compound & space group & case & method & DOS within ~0.4 eV of EF [states/eV per atom] & spin polarization around the Fermi energy [%] & largest single-site spin moment (m_max) [μ_B] \\
\hline
MoWFe2Pt4 & P4/mmm & 1 + 1 superlattice & AM05 & 0.715 & -29.03 & 2.904 \\